Simulation summary

Compound, Symmetry, Method, States at Fermi level with spin-orbit coupling [per eV per atom]
Sr2Au3In2, "Cmcm, No. 63", r²SCAN, 0.42